Simulation summary

formula & symmetry & theory & average volume per atom [Å³ per atom] \\
\hline
Ba8In2Sn & Immm & r2SCAN & 44.4 \\
BaAgAuSe$_{2}$ & Cmme, #67 & r2SCAN+rVV10 & 25.1 \\
LaNiRuSi$_{2}$ & I$\bar{4}$m2, #119 & r2SCAN & 17.1 \\
SrIn12Bi6 & R-3 & r2SCAN+rVV10 & 29.6 \\